Simulation summary

gaseous RhS2, name: rhodium disulfide / G0W0@ωB97X-D3(BJ)//ωB97X-D3(BJ) (remark: not checked against measurements; a ground state's spin is unsure; a species has a lower, rearranged form) / binding energy of the occupied level numbered 13 from the HOMO, degenerate sets counted once: 12.5 eV / binding energy of the occupied level numbered 14 from the HOMO, degenerate sets counted once: 13.1 eV / binding energy of the occupied level numbered 15 from the HOMO, degenerate sets counted once: 13.4 eV / binding energy of the occupied level numbered 16 from the HOMO, degenerate sets counted once: 20.5 eV / binding energy of the occupied level numbered 17 from the HOMO, degenerate sets counted once: 20.8 eV / binding energy of the occupied level numbered 18 from the HOMO, degenerate sets counted once: 21.6 eV
gaseous Si(NC4H8), name: (pyrrolidino)silicon / G0W0@ωB97X-D3(BJ)//ωB97X-D3(BJ) (remark: not checked against measurements) / binding energy of the occupied level numbered 13 from the HOMO, degenerate sets counted once: 19.5 eV / binding energy of the occupied level numbered 14 from the HOMO, degenerate sets counted once: 19.9 eV / binding energy of the occupied level numbered 15 from the HOMO, degenerate sets counted once: 20.0 eV / binding energy of the occupied level numbered 16 from the HOMO, degenerate sets counted once: 23.5 eV / binding energy of the occupied level numbered 17 from the HOMO, degenerate sets counted once: 24.3 eV / binding energy of the occupied level numbered 18 from the HOMO, degenerate sets counted once: 28.4 eV
gaseous MnCp(CO)2(NH3), name: amminedicarbonyl(cyclopentadienyl)manganese / G0W0@ωB97X-D3(BJ)//ωB97X-D3(BJ) (remark: not checked against measurements) / binding energy of the occupied level numbered 13 from the HOMO, degenerate sets counted once: 14.9 eV / binding energy of the occupied level numbered 14 from the HOMO, degenerate sets counted once: 17.6 eV / binding energy of the occupied level numbered 15 from the HOMO, degenerate sets counted once: 17.6 eV / binding energy of the occupied level numbered 16 from the HOMO, degenerate sets counted once: 17.6 eV / binding energy of the occupied level numbered 17 from the HOMO, degenerate sets counted once: 17.6 eV / binding energy of the occupied level numbered 18 from the HOMO, degenerate sets counted once: 17.9 eV
gaseous RuHF2, name: difluorohydridoruthenium / G0W0@ωB97X-D3(BJ)//ωB97X-D3(BJ) (remark: not checked against measurements) / binding energy of the occupied level numbered 13 from the HOMO, degenerate sets counted once: 17.1 eV / binding energy of the occupied level numbered 14 from the HOMO, degenerate sets counted once: 35.4 eV / binding energy of the occupied level numbered 15 from the HOMO, degenerate sets counted once: 36.0 eV
gaseous Ir(C2H4)(CO), name: carbonyl(ethylene)iridium / G0W0@ωB97X-D3(BJ)//ωB97X-D3(BJ) (remark: not checked against measurements) / binding energy of the occupied level numbered 13 from the HOMO, degenerate sets counted once: 16.7 eV / binding energy of the occupied level numbered 14 from the HOMO, degenerate sets counted once: 18.7 eV / binding energy of the occupied level numbered 15 from the HOMO, degenerate sets counted once: 20.1 eV / binding energy of the occupied level numbered 16 from the HOMO, degenerate sets counted once: 25.1 eV / binding energy of the occupied level numbered 17 from the HOMO, degenerate sets counted once: 34.5 eV
gaseous HfCl3(NSi2H6), name: trichloro(disilylamido)hafnium / G0W0@ωB97X-D3(BJ)//ωB97X-D3(BJ) (remark: not checked against measurements) / binding energy of the occupied level numbered 13 from the HOMO, degenerate sets counted once: 17.7 eV / binding energy of the occupied level numbered 14 from the HOMO, degenerate sets counted once: 19.2 eV / binding energy of the occupied level numbered 15 from the HOMO, degenerate sets counted once: 24.5 eV / binding energy of the occupied level numbered 16 from the HOMO, degenerate sets counted once: 24.7 eV / binding energy of the occupied level numbered 17 from the HOMO, degenerate sets counted once: 25.7 eV
gaseous Cu(OH)2, name: dihydroxocopper / G0W0@ωB97X-D3(BJ)//ωB97X-D3(BJ) (remark: not checked against measurements) / binding energy of the occupied level numbered 13 from the HOMO, degenerate sets counted once: 15.0 eV / binding energy of the occupied level numbered 14 from the HOMO, degenerate sets counted once: 16.2 eV / binding energy of the occupied level numbered 15 from the HOMO, degenerate sets counted once: 17.4 eV / binding energy of the occupied level numbered 16 from the HOMO, degenerate sets counted once: 30.1 eV / binding energy of the occupied level numbered 17 from the HOMO, degenerate sets counted once: 30.6 eV
gaseous IrS2, name: iridium disulfide / G0W0@ωB97X-D3(BJ)//ωB97X-D3(BJ) (remark: not checked against measurements; spin-contaminated) / binding energy of the occupied level numbered 13 from the HOMO, degenerate sets counted once: 13.6 eV / binding energy of the occupied level numbered 14 from the HOMO, degenerate sets counted once: 13.9 eV / binding energy of the occupied level numbered 15 from the HOMO, degenerate sets counted once: 21.5 eV / binding energy of the occupied level numbered 16 from the HOMO, degenerate sets counted once: 22.2 eV
gaseous CoOI, name: iodooxocobalt / G0W0@ωB97X-D3(BJ)//ωB97X-D3(BJ) (remark: not checked against measurements) / binding energy of the occupied level numbered 13 from the HOMO, degenerate sets counted once: 16.1 eV / binding energy of the occupied level numbered 14 from the HOMO, degenerate sets counted once: 21.1 eV / binding energy of the occupied level numbered 15 from the HOMO, degenerate sets counted once: 21.2 eV / binding energy of the occupied level numbered 16 from the HOMO, degenerate sets counted once: 27.7 eV / binding energy of the occupied level numbered 17 from the HOMO, degenerate sets counted once: 30.1 eV
gaseous Hf(OEt)2, name: diethoxohafnium / G0W0@ωB97X-D3(BJ)//ωB97X-D3(BJ) (remark: not checked against measurements) / binding energy of the occupied level numbered 13 from the HOMO, degenerate sets counted once: 20.5 eV / binding energy of the occupied level numbered 14 from the HOMO, degenerate sets counted once: 24.0 eV / binding energy of the occupied level numbered 15 from the HOMO, degenerate sets counted once: 30.2 eV
gaseous SiH2(py), name: dihydrido(pyridine)silicon / G0W0@ωB97X-D3(BJ)//ωB97X-D3(BJ) / binding energy of the occupied level numbered 13 from the HOMO, degenerate sets counted once: 19.0 eV
gaseous SeH(NiPr2), name: (diisopropylamido)hydridoselenium / G0W0@ωB97X-D3(BJ)//ωB97X-D3(BJ) / binding energy of the occupied level numbered 13 from the HOMO, degenerate sets counted once: 15.9 eV / binding energy of the occupied level numbered 14 from the HOMO, degenerate sets counted once: 16.4 eV / binding energy of the occupied level numbered 15 from the HOMO, degenerate sets counted once: 18.3 eV / binding energy of the occupied level numbered 16 from the HOMO, degenerate sets counted once: 19.4 eV
gaseous RuH(CO)3, name: tricarbonylhydridoruthenium / G0W0@ωB97X-D3(BJ)//ωB97X-D3(BJ) (remark: not checked against measurements) / binding energy of the occupied level numbered 13 from the HOMO, degenerate sets counted once: 19.3 eV / binding energy of the occupied level numbered 14 from the HOMO, degenerate sets counted once: 35.2 eV
gaseous TaF4(NH2), name: amidotetrafluorotantalum / G0W0@ωB97X-D3(BJ)//ωB97X-D3(BJ) (remark: not checked against measurements) / binding energy of the occupied level numbered 13 from the HOMO, degenerate sets counted once: 27.5 eV / binding energy of the occupied level numbered 14 from the HOMO, degenerate sets counted once: 36.2 eV / binding energy of the occupied level numbered 15 from the HOMO, degenerate sets counted once: 36.9 eV
gaseous ZrCp2Me, name: bis(cyclopentadienyl)(methyl)zirconium / G0W0@ωB97X-D3(BJ)//ωB97X-D3(BJ) (remark: not checked against measurements) / binding energy of the occupied level numbered 13 from the HOMO, degenerate sets counted once: 22.5 eV / binding energy of the occupied level numbered 14 from the HOMO, degenerate sets counted once: 26.8 eV / binding energy of the occupied level numbered 15 from the HOMO, degenerate sets counted once: 35.0 eV / binding energy of the occupied level numbered 16 from the HOMO, degenerate sets counted once: 35.5 eV
gaseous Ni(CO)3(CNMe), name: tricarbonyl(methyl isocyanide)nickel / G0W0@ωB97X-D3(BJ)//ωB97X-D3(BJ) (remark: not checked against measurements) / binding energy of the occupied level numbered 13 from the HOMO, degenerate sets counted once: 30.2 eV / binding energy of the occupied level numbered 14 from the HOMO, degenerate sets counted once: 34.4 eV